an optimally tuned hybrid (PBE-based) run on rhombohedral GaF3 finished: tuned share of exact exchange at short range = 41.5 %, spread of the Wannier function that it's tuned on = 0.60 Å²